Pb$_{2}$MgSn$_{3}$S$_{6}$ [C2/m, #12] was studied in HSE (remark: doubtful), where its mean electron effective mass equals 0.18 m_e.